Computed values

Formula & Case & Functional & Remark & Length of the new Br-Zn bond in the product [Å] \\
\hline
F-terminated wurtzite ZnO(10-10) with 11.9 F/nm² & ligand transfer F* + HBr → Br* + HF, which hands Br to a top Zn atom (originally bonded to 4 F and 1 O), cell area 1.34 nm² & r²SCAN+rVV10 & the surface is metastable, as it has a lower form & 2.42 \\